Relaxed structures from a DFT study of an ordered alloy with Os on 1 of 16 Ru sites in Ru (P63/mmc); neutral Ru15Os cell of symmetry P-6m2, in tension along [0001]

They can include metastable forms, forms that only their symmetry keeps from distorting, and reference structures, such as a clean host or a free molecule. Many lattices were held, and may come from another functional.

The crystal with its guest (Ru15Os), relaxed in r2SCAN with the lattice free:
{"group": "P-6m2", "cell": {"a": 5.41, "c": 8.534}, "sites": [["Os", "1a", 0, 0, 0], ["Ru", "1b", 0, 0, 0.5], ["Ru", "2i", "2/3", "1/3", 0.2509], ["Ru", "3j", 0.5007, 0.0014, 0], ["Ru", "3k", 0.5002, 0.0005, 0.5], ["Ru", "6n", 0.1668, 0.3336, 0.2497]]}

The crystal with its guest (Ru15Os), relaxed in r2SCAN with its tensile strain held at 1% and its other strains free:
{"group": "P-6m2", "cell": {"a": 5.398, "c": 8.619}, "sites": [["Os", "1e", "2/3", "1/3", 0], ["Ru", "1f", "2/3", "1/3", 0.5], ["Ru", "2h", "1/3", "2/3", 0.2509], ["Ru", "3j", 0.1673, 0.3347, 0], ["Ru", "3k", 0.1669, 0.3338, 0.5], ["Ru", "6n", 0.3331, 0.1666, 0.2496]]}

The crystal with its guest (Ru15Os), relaxed in r2SCAN with its tensile strain held at 2.5% and its other strains free:
{"group": "P-6m2", "cell": {"a": 5.381, "c": 8.747}, "sites": [["Os", "1a", 0, 0, 0], ["Ru", "1b", 0, 0, 0.5], ["Ru", "2i", "2/3", "1/3", 0.251], ["Ru", "3j", 0.5006, 0.0012, 0], ["Ru", "3k", 0.5001, 0.0003, 0.5], ["Ru", "6n", 0.1667, 0.3334, 0.2494]]}

The crystal with its guest (Ru15Os), relaxed in r2SCAN with its tensile strain held at 5% and its other strains free:
{"group": "P-6m2", "cell": {"a": 5.357, "c": 8.961}, "sites": [["Os", "1a", 0, 0, 0], ["Ru", "1b", 0, 0, 0.5], ["Ru", "2i", "2/3", "1/3", 0.2512], ["Ru", "3j", 0.5005, 0.0011, 0], ["Ru", "3k", 0.5, 0, 0.5], ["Ru", "6n", 0.1666, 0.3333, 0.249]]}

The crystal with its guest (Ru15Os), relaxed in r2SCAN with its tensile strain held at 7.5% and its other strains free:
{"group": "P-6m2", "cell": {"a": 5.34, "c": 9.174}, "sites": [["Os", "1a", 0, 0, 0], ["Ru", "1b", 0, 0, 0.5], ["Ru", "2i", "2/3", "1/3", 0.2516], ["Ru", "3j", 0.5006, 0.0011, 0], ["Ru", "3k", 0.0001, 0.5, 0.5], ["Ru", "6n", 0.1666, 0.3333, 0.2484]]}

The crystal with its guest (Ru15Os), relaxed in r2SCAN with its tensile strain held at 12.5% and its other strains free:
{"group": "P-6m2", "cell": {"a": 5.296, "c": 9.601}, "sites": [["Os", "1e", "2/3", "1/3", 0], ["Ru", "1f", "2/3", "1/3", 0.5], ["Ru", "2h", "1/3", "2/3", 0.2726], ["Ru", "3j", 0.168, 0.336, 0], ["Ru", "3k", 0.1648, 0.3296, 0.5], ["Ru", "6n", 0.3345, 0.1672, 0.2378]]}

The crystal with its guest (Ru15Os), relaxed in r2SCAN with its tensile strain held at 8.75% and its other strains free:
{"group": "P-6m2", "cell": {"a": 5.329, "c": 9.281}, "sites": [["Os", "1a", 0, 0, 0], ["Ru", "1b", 0, 0, 0.5], ["Ru", "2i", "2/3", "1/3", 0.2522], ["Ru", "3j", 0.5007, 0.0013, 0], ["Ru", "3k", 0.0003, 0.5001, 0.5], ["Ru", "6n", 0.1666, 0.3332, 0.2479]]}

The crystal with its guest (Ru15Os), relaxed in r2SCAN with its tensile strain held at 10% and its other strains free:
{"group": "P-6m2", "cell": {"a": 5.32, "c": 9.388}, "sites": [["Os", "1a", 0, 0, 0], ["Ru", "1b", 0, 0, 0.5], ["Ru", "2i", "2/3", "1/3", 0.2574], ["Ru", "3j", 0.5009, 0.0018, 0], ["Ru", "3k", 0.0013, 0.5007, 0.5], ["Ru", "6n", 0.1665, 0.3331, 0.2457]]}

The crystal with its guest (Ru15Os), relaxed in r2SCAN with its tensile strain held at 10.92% and its other strains free:
{"group": "P-6m2", "cell": {"a": 5.312, "c": 9.466}, "sites": [["Os", "1a", 0, 0, 0], ["Ru", "1b", 0, 0, 0.5], ["Ru", "2i", "2/3", "1/3", 0.265], ["Ru", "3j", 0.5011, 0.0022, 0], ["Ru", "3k", 0.002, 0.501, 0.5], ["Ru", "6n", 0.1664, 0.3327, 0.2422]]}

The crystal with its guest (Ru15Os), relaxed in r2SCAN with its tensile strain held at 15% and its other strains free:
{"group": "P-6m2", "cell": {"a": 5.27, "c": 9.814}, "sites": [["Os", "1a", 0, 0, 0], ["Ru", "1b", 0, 0, 0.5], ["Ru", "2i", "2/3", "1/3", 0.2798], ["Ru", "3j", 0.5017, 0.0035, 0], ["Ru", "3k", 0.0047, 0.5024, 0.5], ["Ru", "6n", 0.1653, 0.3306, 0.2314]]}

The crystal with its guest (Ru15Os), relaxed in r2SCAN with its tensile strain held at 10.44% and its other strains free:
{"group": "P-6m2", "cell": {"a": 5.316, "c": 9.425}, "sites": [["Os", "1e", "2/3", "1/3", 0], ["Ru", "1f", "2/3", "1/3", 0.5], ["Ru", "2h", "1/3", "2/3", 0.261], ["Ru", "3j", 0.1677, 0.3354, 0], ["Ru", "3k", 0.1657, 0.3314, 0.5], ["Ru", "6n", 0.3336, 0.1668, 0.2442]]}

The crystal with its guest (Ru15Os), relaxed in PBEsol with the lattice free:
{"group": "P-6m2", "cell": {"a": 5.386, "c": 8.508}, "sites": [["Os", "1e", "2/3", "1/3", 0], ["Ru", "1f", "2/3", "1/3", 0.5], ["Ru", "2h", "1/3", "2/3", 0.2508], ["Ru", "3j", 0.1673, 0.3346, 0], ["Ru", "3k", 0.1669, 0.3338, 0.5], ["Ru", "6n", 0.333, 0.1665, 0.2498]]}

The crystal with its guest (Ru15Os), relaxed in PBEsol with its tensile strain held at 1% and its other strains free:
{"group": "P-6m2", "cell": {"a": 5.374, "c": 8.593}, "sites": [["Os", "1a", 0, 0, 0], ["Ru", "1b", 0, 0, 0.5], ["Ru", "2i", "2/3", "1/3", 0.2508], ["Ru", "3j", 0.5006, 0.0012, 0], ["Ru", "3k", 0.5002, 0.0004, 0.5], ["Ru", "6n", 0.1668, 0.3336, 0.2497]]}

The crystal with its guest (Ru15Os), relaxed in PBEsol with its tensile strain held at 2.5% and its other strains free:
{"group": "P-6m2", "cell": {"a": 5.357, "c": 8.72}, "sites": [["Os", "1e", "2/3", "1/3", 0], ["Ru", "1f", "2/3", "1/3", 0.5], ["Ru", "2h", "1/3", "2/3", 0.2509], ["Ru", "3j", 0.1672, 0.3344, 0], ["Ru", "3k", 0.1668, 0.3336, 0.5], ["Ru", "6n", 0.3332, 0.1666, 0.2496]]}

The crystal with its guest (Ru15Os), relaxed in PBEsol with its tensile strain held at 5% and its other strains free:
{"group": "P-6m2", "cell": {"a": 5.334, "c": 8.933}, "sites": [["Os", "1a", 0, 0, 0], ["Ru", "1b", 0, 0, 0.5], ["Ru", "2i", "2/3", "1/3", 0.2511], ["Ru", "3j", 0.5005, 0.001, 0], ["Ru", "3k", 0.5, 0, 0.5], ["Ru", "6n", 0.1667, 0.3333, 0.2492]]}

The crystal with its guest (Ru15Os), relaxed in PBEsol with its tensile strain held at 7.5% and its other strains free:
{"group": "P-6m2", "cell": {"a": 5.316, "c": 9.146}, "sites": [["Os", "1a", 0, 0, 0], ["Ru", "1b", 0, 0, 0.5], ["Ru", "2i", "2/3", "1/3", 0.2514], ["Ru", "3j", 0.5006, 0.0011, 0], ["Ru", "3k", 0.0001, 0.5, 0.5], ["Ru", "6n", 0.1666, 0.3333, 0.2487]]}

The crystal with its guest (Ru15Os), relaxed in PBEsol with its tensile strain held at 10% and its other strains free:
{"group": "P-6m2", "cell": {"a": 5.3, "c": 9.358}, "sites": [["Os", "1a", 0, 0, 0], ["Ru", "1b", 0, 0, 0.5], ["Ru", "2i", "2/3", "1/3", 0.252], ["Ru", "3j", 0.5007, 0.0013, 0], ["Ru", "3k", 0.0002, 0.5001, 0.5], ["Ru", "6n", 0.1666, 0.3332, 0.2481]]}

The crystal with its guest (Ru15Os), relaxed in PBEsol with its tensile strain held at 12.5% and its other strains free:
{"group": "P-6m2", "cell": {"a": 5.274, "c": 9.571}, "sites": [["Os", "1e", "2/3", "1/3", 0], ["Ru", "1f", "2/3", "1/3", 0.5], ["Ru", "2h", "1/3", "2/3", 0.2703], ["Ru", "3j", 0.1676, 0.3352, 0], ["Ru", "3k", 0.1653, 0.3306, 0.5], ["Ru", "6n", 0.3341, 0.167, 0.2397]]}

The crystal with its guest (Ru15Os), relaxed in PBEsol with its tensile strain held at 11.25% and its other strains free:
{"group": "P-6m2", "cell": {"a": 5.286, "c": 9.465}, "sites": [["Os", "1e", "2/3", "1/3", 0], ["Ru", "1f", "2/3", "1/3", 0.5], ["Ru", "2h", "1/3", "2/3", 0.2655], ["Ru", "3j", 0.1676, 0.3352, 0], ["Ru", "3k", 0.1656, 0.3312, 0.5], ["Ru", "6n", 0.3337, 0.1669, 0.242]]}

The crystal with its guest (Ru15Os), relaxed in PBEsol with its tensile strain held at 10.32% and its other strains free:
{"group": "P-6m2", "cell": {"a": 5.295, "c": 9.386}, "sites": [["Os", "1a", 0, 0, 0], ["Ru", "1b", 0, 0, 0.5], ["Ru", "2i", "2/3", "1/3", 0.2587], ["Ru", "3j", 0.5008, 0.0016, 0], ["Ru", "3k", 0.0012, 0.5006, 0.5], ["Ru", "6n", 0.1666, 0.3331, 0.2452]]}

The crystal with its guest (Ru15Os), relaxed in PBEsol with its tensile strain held at 15% and its other strains free:
{"group": "P-6m2", "cell": {"a": 5.248, "c": 9.784}, "sites": [["Os", "1a", 0, 0, 0], ["Ru", "1b", 0, 0, 0.5], ["Ru", "2i", "2/3", "1/3", 0.2789], ["Ru", "3j", 0.5006, 0.0013, 0], ["Ru", "3k", 0.0033, 0.5017, 0.5], ["Ru", "6n", 0.1655, 0.331, 0.2344]]}

The crystal with its guest (Ru15Os), relaxed in PBEsol with its tensile strain held at 10.63% and its other strains free:
{"group": "P-6m2", "cell": {"a": 5.292, "c": 9.412}, "sites": [["Os", "1e", "2/3", "1/3", 0], ["Ru", "1f", "2/3", "1/3", 0.5], ["Ru", "2h", "1/3", "2/3", 0.2595], ["Ru", "3j", 0.1675, 0.335, 0], ["Ru", "3k", 0.1659, 0.3319, 0.5], ["Ru", "6n", 0.3335, 0.1667, 0.2452]]}

The crystal with its guest (Ru15Os), relaxed in RPBE with the lattice free:
{"group": "P-6m2", "cell": {"a": 5.471, "c": 8.634}, "sites": [["Os", "1a", 0, 0, 0], ["Ru", "1b", 0, 0, 0.5], ["Ru", "2i", "2/3", "1/3", 0.2509], ["Ru", "3j", 0.5007, 0.0014, 0], ["Ru", "3k", 0.5002, 0.0004, 0.5], ["Ru", "6n", 0.1668, 0.3335, 0.2496]]}

The crystal with its guest (Ru15Os), relaxed in RPBE with its tensile strain held at 1% and its other strains free:
{"group": "P-6m2", "cell": {"a": 5.459, "c": 8.72}, "sites": [["Os", "1a", 0, 0, 0], ["Ru", "1b", 0, 0, 0.5], ["Ru", "2i", "2/3", "1/3", 0.2509], ["Ru", "3j", 0.5007, 0.0014, 0], ["Ru", "3k", 0.5002, 0.0003, 0.5], ["Ru", "6n", 0.1667, 0.3334, 0.2495]]}

The crystal with its guest (Ru15Os), relaxed in RPBE with its tensile strain held at 2.5% and its other strains free:
{"group": "P-6m2", "cell": {"a": 5.443, "c": 8.85}, "sites": [["Os", "1a", 0, 0, 0], ["Ru", "1b", 0, 0, 0.5], ["Ru", "2i", "2/3", "1/3", 0.251], ["Ru", "3j", 0.5007, 0.0013, 0], ["Ru", "3k", 0.5001, 0.0002, 0.5], ["Ru", "6n", 0.1667, 0.3333, 0.2493]]}

The crystal with its guest (Ru15Os), relaxed in RPBE with its tensile strain held at 5% and its other strains free:
{"group": "P-6m2", "cell": {"a": 5.42, "c": 9.066}, "sites": [["Os", "1e", "2/3", "1/3", 0], ["Ru", "1f", "2/3", "1/3", 0.5], ["Ru", "2h", "1/3", "2/3", 0.2512], ["Ru", "3j", 0.1673, 0.3345, 0], ["Ru", "3k", 0.1667, 0.3334, 0.5], ["Ru", "6n", 0.3334, 0.1667, 0.2488]]}

The crystal with its guest (Ru15Os), relaxed in RPBE with its tensile strain held at 7.5% and its other strains free:
{"group": "P-6m2", "cell": {"a": 5.402, "c": 9.281}, "sites": [["Os", "1a", 0, 0, 0], ["Ru", "1b", 0, 0, 0.5], ["Ru", "2i", "2/3", "1/3", 0.2516], ["Ru", "3j", 0.5006, 0.0012, 0], ["Ru", "3k", 0.0001, 0.5001, 0.5], ["Ru", "6n", 0.1666, 0.3332, 0.2482]]}

The crystal with its guest (Ru15Os), relaxed in RPBE with its tensile strain held at 10% and its other strains free:
{"group": "P-6m2", "cell": {"a": 5.381, "c": 9.497}, "sites": [["Os", "1e", "2/3", "1/3", 0], ["Ru", "1f", "2/3", "1/3", 0.5], ["Ru", "2h", "1/3", "2/3", 0.258], ["Ru", "3j", 0.1678, 0.3356, 0], ["Ru", "3k", 0.166, 0.3319, 0.5], ["Ru", "6n", 0.3339, 0.1669, 0.2448]]}

The crystal with its guest (Ru15Os), relaxed in RPBE with its tensile strain held at 12.5% and its other strains free:
{"group": "P-6m2", "cell": {"a": 5.36, "c": 9.713}, "sites": [["Os", "1a", 0, 0, 0], ["Ru", "1b", 0, 0, 0.5], ["Ru", "2i", "2/3", "1/3", 0.2732], ["Ru", "3j", 0.5016, 0.0032, 0], ["Ru", "3k", 0.0035, 0.5018, 0.5], ["Ru", "6n", 0.1661, 0.3321, 0.2375]]}

The crystal with its guest (Ru15Os), relaxed in RPBE with its tensile strain held at 15% and its other strains free:
{"group": "P-6m2", "cell": {"a": 5.334, "c": 9.929}, "sites": [["Os", "1e", "2/3", "1/3", 0], ["Ru", "1f", "2/3", "1/3", 0.5], ["Ru", "2h", "1/3", "2/3", 0.2795], ["Ru", "3j", 0.1682, 0.3364, 0], ["Ru", "3k", 0.1648, 0.3295, 0.5], ["Ru", "6n", 0.3361, 0.168, 0.2317]]}

The crystal with its guest (Ru15Os), relaxed in RPBE with its tensile strain held at 8.75% and its other strains free:
{"group": "P-6m2", "cell": {"a": 5.392, "c": 9.389}, "sites": [["Os", "1a", 0, 0, 0], ["Ru", "1b", 0, 0, 0.5], ["Ru", "2i", "2/3", "1/3", 0.2542], ["Ru", "3j", 0.5008, 0.0016, 0], ["Ru", "3k", 0.0007, 0.5003, 0.5], ["Ru", "6n", 0.1665, 0.333, 0.2468]]}

The crystal with its guest (Ru15Os), relaxed in RPBE with its tensile strain held at 11.08% and its other strains free:
{"group": "P-6m2", "cell": {"a": 5.373, "c": 9.591}, "sites": [["Os", "1a", 0, 0, 0], ["Ru", "1b", 0, 0, 0.5], ["Ru", "2i", "2/3", "1/3", 0.2665], ["Ru", "3j", 0.5013, 0.0027, 0], ["Ru", "3k", 0.0025, 0.5012, 0.5], ["Ru", "6n", 0.1663, 0.3325, 0.2409]]}

The crystal with its guest (Ru15Os), relaxed in RPBE with its tensile strain held at 10.47% and its other strains free:
{"group": "P-6m2", "cell": {"a": 5.379, "c": 9.538}, "sites": [["Os", "1a", 0, 0, 0], ["Ru", "1b", 0, 0, 0.5], ["Ru", "2i", "2/3", "1/3", 0.2615], ["Ru", "3j", 0.501, 0.0021, 0], ["Ru", "3k", 0.0018, 0.5009, 0.5], ["Ru", "6n", 0.1664, 0.3329, 0.2435]]}
